Calculated properties

1. amorphous oxide of Ga and Zn in the atomic ratio 1:2, Zn atom (bonded to 3 O; to 4 O without the defect; 2.67 Å from the defect) at interstitial H (charge -1; as H on metal; nearest metals Zn at 1.7 Å, Ga at 1.7 Å, Zn at 2.7 Å, Zn at 3.0 Å and Zn at 3.1 Å): HSE06 on r2SCAN geometries (remark: such values missed their lab check; a learned potential made the glass; usually not the lowest form at this charge) quadrupole coupling C_Q of ⁶⁷Zn 51.5 MHz
2. gas-phase ligand exchange between PtCl₂(CO)₂ and GeH₄ to form PtHCl(CO)₂ and GeH₃Cl: ωB97X-D3(BJ) transition-state entropy at 298 K and 1 bar (relative to the separated reactants, singlet path, step 2 of 2) -129.5 J/(mol K), zero-point contribution to the transition-state enthalpy (relative to the separated reactants, singlet path, step 2 of 2) 3.3 kJ/mol
3. fcc gold, Sn–vacancy pair, in the energetically most favorable arrangement on its migration route: RPBE (remark: a rival form or path lies close; the same calculation in PBEsol missed its lab check) lowest principal value of the elastic dipole (positive if it expands the crystal) -1.7 eV, middle principal value of the elastic dipole (positive if it expands the crystal) -1.1 eV, highest principal value of the elastic dipole (positive if it expands the crystal) -0.9 eV
4. amorphous oxide of Ga and Zn in the atomic ratio 1:5, Zn atom (bonded to 4 O; 2.96 Å from the defect) at an O vacancy holding one H (charge -1; as H on metal; the missing O was bonded to 4 Zn; nearest metals Zn at 1.6 Å, Zn at 1.7 Å, Zn at 1.7 Å, Zn at 2.2 Å and Zn at 3.5 Å): r2SCAN (remark: not checked against measurements; a learned potential made the glass; metals trap two of the electrons, and in HSE06 such forms are almost never as stable as charge +1; without the cell's charged background, about 0.2 eV higher per unit of positive charge; with the core hole its sign may differ) initial-state Zn 1s binding-energy shift (relative to its element's mean in the defect-free film) -0.09 eV, initial-state Zn 1s binding-energy shift (relative to the same atom without the defect) 0.00 eV
5. surface reaction Ti(CH₃)Cl₃(ads) + AlI₂(ads) → Ti(CH₃)Cl₂(ads) + AlClI₂(ads) on Al-terminated Al₃Ti(110): harmonic transition-state theory on RPBE//rev-vdW-DF2 log10 of the forward rate constant in s⁻¹ (200 °C, per site at unit coverages) 7.4, log10 of the forward rate constant in s⁻¹ (300 °C, per site at unit coverages) 8.3, log10 of the forward rate constant in s⁻¹ (400 °C, per site at unit coverages) 9.0, log10 of the backward rate constant in s⁻¹ (300 °C, per site at unit coverages) 9.6
6. quartz (silicon(IV) oxide) [P3₂21], substitutional C impurity at the O site adjacent to K at an interstitial site, net magnetization 1 μB (q = +2), 2 μB (q = +1), metastable geometry for q = +1: HSE06 (remark: it has rearranged away from the named sites; a lower electronic state was found; one vibration describes it poorly; such values missed their lab check) Huang Rhys factor (charge +2, from the geometry of charge +1) 45, effective phonon energy (charge +2, along the +2/+1 configuration coordinate) 47 meV, Huang Rhys factor (charge +1, from the geometry of charge +2) 210, effective phonon energy (charge +1, along the +2/+1 configuration coordinate) 21 meV
7. Si(111) (top Si atoms each bonded to one OH) after replacing 7.8 OH/nm² with Cl, removal of one surface atom as SiCl2(g), 1.15 nm² supercell: RPBE//r2SCAN+rVV10 (remark: not checked against measurements; an upper bound) removal energy (at the easiest site found, with any ligands taken from the surface) 4.11 eV
8. wurtzite gallium mononitride [P6₃mc], substitutional Fe impurity at the Ga site adjacent to a substitutional Zn impurity at the Ga site, charge -1, spin 5/2, about Cs symmetry, nucleus: Ga with 4 N at 1.94 to 1.95 Å, 3.19 Å from the atom with the most spin: DD-PBE0 on HSE06 geometries (remark: the isotropic part lacks core polarization) isotropic ⁶⁹Ga hyperfine coupling a 6.76 MHz, axial ⁶⁹Ga hyperfine coupling b (A∥ = a + 2b) 0.93 MHz
9. nickel monoaluminide [Pm-3m], Sb diffusing by the vacancy mechanism, from substitutional Sb on the Ni sublattice plus an Ni vacancy, the most stable pair having Sb on an Al site: PBEsol on r2SCAN geometries (remark: not checked against measurements; an upper bound; activation energies built on it missed their lab check) migration barrier (in all three dimensions) 2.46 eV, top of the highest hop in which the guest moves (above the lowest guest-vacancy pair) 1.25 eV
10. boundary diffusion of Mo in hcp Ru along the (11-24)[1-100] symmetric tilt boundary: RPBE (remark: the same calculation in r2SCAN missed its lab check) energy of the substitutional Mo above the most stable state of Mo there 0.00 eV, energy of the pair of substitutional Mo and a vacancy on Ru sites above the most stable state of Mo there 0.99 eV, energy of the Mo interstitial or interstitialcy above the most stable state of Mo there 1.19 eV
11. m-hafnium(IV) oxide, substitutional Sn impurity at the Hf site adjacent to Cu at an interstitial site, charge +2, spin 1/2, about C1 symmetry, nucleus: Cu with 4 O at 1.90 to 1.93 Å, 1 Sn at 2.53 Å and 1 Hf at 2.56 Å, part of the defect and with the most spin: PBEsol on HSE06 geometries (remark: transition-metal guests' couplings missed their lab check; much of the isotropic part may be the PAW potential's error; the orbital term is left out, and may be large) isotropic ⁶³Cu hyperfine coupling a -236 MHz
12. the reaction AlH(CH3)2* → Al(CH3)2* + H* on Al-terminated γ-TiAl(110) precovered with 3.7 CH3CH(CH3)O per nm², 1.37 nm² cell: harmonic transition-state theory on RPBE//rev-vdW-DF2 (remark: the layer rearranges into a higher form than its reference, and a lower one may exist; the search may have missed a lower arrangement of the layer; the barrier may be far too high, as the top wasn't joined to the reactant; any barrier to entering the layer is left out; no saddle, as the path falls straight to the products; further bonds break past the saddle) log10 of the reaction probability per collision from the gas (300 °C, if the layer doesn't block it) -11.5